{"compound": "Cs2NiBr5", "space_group": "P4/mmm", "method": "HISS", "volume [Å³ per atom]": 37.5}